We ran DFT-r2SCAN on carbon at the Σ11 [1-10](332) symmetrical tilt grain boundary in body-centered cubic molybdenum (interstitial, 4.3 solute atoms per nm²) and found that its minimum C-Mo distance is 2.09 Å, its Bader charge of the C solute is -1.53 e and its dilation normal to the GB plane relative to the clean GB is 0.17 Å.